| Formula | Space group | Case | Theory | Remark | Result | experiment |
|---|---|---|---|---|---|---|
| AlSb | - | lattice fixed to that of GaSb | r²SCAN+D4 | - | harmonic mean of the directional hole effective masses 0.210 m_0 | unstrained AlSb (F-43m): hole mass = 0.4 m_e (mean value) |
| Ba2TiSnO6 | Pmm2 | [001] axis strained by +1.6%, remaining dimensions unchanged | r2SCAN | doubtful | harmonic mean of the directional hole effective masses 1.184 m_0 | - |
| PtP2SnSe6 | C2 | - | rev-vdW-DF2 | - | harmonic mean of the directional hole effective masses 1.970 m_0 | - |
| GaAlO3 | R3m | (0001) in-plane biaxial strain of -1% | TPSS | - | harmonic mean of the directional hole effective masses 0.788 m_0; energy relative to the unstrained structure 3.602 meV/atom; mean in-plane stress σ_∥ (positive = tensile) -5.432 GPa | - |
| Li2As3 | C2/m | - | rev-vdW-DF2 | - | harmonic mean of the directional hole effective masses 0.544 m_0 | - |
| ZnSnO3 | R32 | -3.6% biaxial (0001) strain at constant perpendicular cell length | LDA | - | harmonic mean of the directional hole effective masses 1.510 m_0 | - |
| willemite-II Si3N4 | I-43d | +2.4% uniaxial strain along [001], other dimensions held | PBEsol | doubtful | harmonic mean of the directional hole effective masses 1.305 m_0 | - |
| RbSrI3 | Pnma | - | PBEsol | doubtful | harmonic mean of the directional hole effective masses 0.998 m_0 | - |
| CuSbCl4 | P2/m | - | PBEsol+D3 | doubtful | harmonic mean of the directional hole effective masses 1.084 m_0 | - |
| TaVO5 | P21/m | -1% strain applied along the [100] axis | PBEsol | - | harmonic mean of the directional hole effective masses 2.365 m_0; energy relative to the unstrained structure 1.243 meV/atom; longitudinal stress in uniaxial tension (+) or compression (−) -3.348 GPa | - |
| MgCdZn2Te4 | Cm | (001) in-plane biaxial strain of +1.5% | PBE+D3(BJ) | - | harmonic mean of the directional hole effective masses 0.242 m_0; energy relative to the unstrained structure 2.239 meV/atom; mean in-plane stress σ_∥ (positive = tensile) 0.798 GPa | - |
| GeSi3O8 | Cmmm | - | rev-vdW-DF2 | - | harmonic mean of the directional hole effective masses 1.340 m_0 | - |
| anti-Ruddlesden–Popper Ba4As2O | - | (100) in-plane biaxial strain of +1.6% | PBEsol+D3 | - | harmonic mean of the directional hole effective masses 0.269 m_0; energy relative to the unstrained structure 5.078 meV/atom; mean in-plane stress σ_∥ (positive = tensile) 1.533 GPa | - |
| ScGe2SbS5 | P3m1 | - | GLLB-SC | - | harmonic mean of the directional hole effective masses 0.673 m_0 | - |
| BaSrZr2O6 | P4/mmm | strained +3.6% in shear between [100] and [001] | PBEsol | - | harmonic mean of the directional hole effective masses 1.247 m_0; energy relative to the unstrained structure 4.592 meV/atom; shearing stress 2.843 GPa | - |
| NaTa3O8 | Pmmn | - | SCAN | doubtful | harmonic mean of the directional hole effective masses 2.671 m_0 | - |
| Si2GeO6 | C222 | (001) in-plane biaxial strain of +0.75% | vdW-DF2 | doubtful | harmonic mean of the directional hole effective masses 2.748 m_0 | - |
| Zr3Si3N8 | P31c | - | r2SCAN | - | harmonic mean of the directional hole effective masses 1.151 m_0 | - |
| CuGaSTe | I212121 | (010) in-plane biaxial strain of -0.8% | PBE | doubtful: the gap is so narrow that the bands may be inverted | harmonic mean of the directional hole effective masses 0.109 m_0 | - |
| GeSi7C8 | P3m1 | -0.75% strain applied along the [0001] axis | PBE | - | harmonic mean of the directional hole effective masses 0.643 m_0; energy relative to the unstrained structure 0.993 meV/atom; longitudinal stress in uniaxial tension (+) or compression (−) -3.874 GPa | - |
| Ga4Se3S | P3m1 | +3.6% shear strain between [11-20] and [0001] | PBE+D3(BJ) | - | harmonic mean of the directional hole effective masses 0.254 m_0; energy relative to the unstrained structure 1.013 meV/atom; shearing stress 0.378 GPa | - |
| MgNb2O6 | Pbcn | - | PBEsol | - | harmonic mean of the directional hole effective masses 2.146 m_0 | - |
| Zn2As2O7 | C2/m | +2.4% biaxial (010) strain at constant perpendicular cell length | PBE+D3(BJ) | - | harmonic mean of the directional hole effective masses 1.843 m_0 | - |
| Pb2ZrSnO6 | P4mm | - | revTPSS | - | harmonic mean of the directional hole effective masses 0.647 m_0 | - |
| In2Ga2Al3As7 | I-4m2 | - | PBE | - | harmonic mean of the directional hole effective masses 0.092 m_0 | - |
| Na2SiO3 | Cmc21 | - | PBEsol | doubtful | harmonic mean of the directional hole effective masses 3.189 m_0 | - |
| HgP4 | P21/c | - | LDA | - | harmonic mean of the directional hole effective masses 0.210 m_0; Voigt–Reuss–Hill shear modulus 22.95 GPa; Young's modulus (Voigt–Reuss–Hill average) 60.38 GPa; Poisson's ratio (Voigt–Reuss–Hill average) 0.316; polycrystalline P-wave velocity 4.003 km/s | - |
| Mg2CdZn3O6 | P3m1 | (11-20) in-plane biaxial strain of +1% | PBE | - | harmonic mean of the directional hole effective masses 1.162 m_0; energy relative to the unstrained structure 1.653 meV/atom; mean in-plane stress σ_∥ (positive = tensile) 2.705 GPa | - |
| CaZnSn2O6 | R3 | - | vdW-DF-cx | doubtful | harmonic mean of the directional hole effective masses 2.365 m_0 | - |
| Mg3ZnSe4 | P3m1 | - | WC | - | harmonic mean of the directional hole effective masses 0.447 m_0 | - |
| Ge2ZrSiO6 | P4/mmm | - | PBEsol | doubtful | harmonic mean of the directional hole effective masses 1.466 m_0 | - |
| Cd3Mg4O7 | Imm2 | - | PBEsol | - | harmonic mean of the directional hole effective masses 1.444 m_0 | - |